Simulation summary

An ultrathin sheet of PtSSe (space group C2/m, no. 12) (1L) was studied in HSE12, where its calculated direct band gap equals 2.591 eV.
Ir replacing Ni (Ir_Ni) in O1-nickel dioxide (substituted fraction x = 1/9) was studied in r²SCAN+D3(BJ), where its total spin magnetic moment of the cell equals 1 Bohr magnetons and its largest on-site spin moment equals 0.609 Bohr magnetons.